Zn$_{2}$TeSe in #8, Eu incorporated on the Zn sublattice, site 2a at 0.75 0 0.22 / r2SCAN+rVV10 with HSE06 band edges (remark: further charges may be stable) / N$_{unpaired}$ (q = 0) 7
Ba3SnP3 in P21/c, As on P's site, site 4e at 0.34 0.03 0.08, in the growth that favours it most / r2SCAN+rVV10 with HSE06 band edges / E$_{form}$ at the VBM (q = 0) 0.07 eV / E$_{form}$ at the VBM (q = -1) 1.51 eV / E$_{form}$ at the VBM (q = -2) 2.89 eV
Ir$_{5}$Y$_{2}$B$_{4}$ in #69, (010)-oriented surface, terminated by half a layer of Y$_{2}$Ir, with 2 B beneath / r2SCAN / outward displacement of the outermost Y atoms relative to the slab centre -0.16 Å / outward displacement of the outermost Ir atoms relative to the slab centre 0.00 Å
InLaS$_{3}$ in #62, La on the In site / DD-RSH-CAM / (+2/+1) CTL above the VBM 0.29 eV / (+2/+1) CTL below the CBM 1.67 eV / (+1/0) CTL above the VBM 0.33 eV / (+1/0) CTL below the CBM 1.63 eV